* alpha-germanium, tin–hydrogen complex (Sn_Ge–Hᵢ), at the measured lattice, charge 0, spin 1/2, about C3v symmetry, nucleus: Ge with 3 Ge at 2.43 to 2.45 Å and 1 Sn at 2.60 Å, 2.6 Å from the atom with the most spin, mean of 3 alike: PBEsol on HSE06 geometries (remark: this charge is never the stable one; not a gapped ground state in this method; sensitive to the k-mesh; rough, as it's sensitive to the k-mesh; the isotropic part lacks core polarization) isotropic component of the germanium-73 hyperfine tensor -1.94 MHz, b(⁷³Ge) (hyperfine tensor with A∥ = a + 2b) -0.53 MHz